Calculated properties

GaCo2Ti (No. 225) by DFT (PBEsol) => lowest optical phonon frequency at Γ (imaginary shown as negative) 220.6 1/cm
cubic perovskite FeBaO3, at 1.5 GPa by PET-OMat-S (machine-learned potential) => lowest optical phonon frequency at Γ (imaginary shown as negative) 170.8 1/cm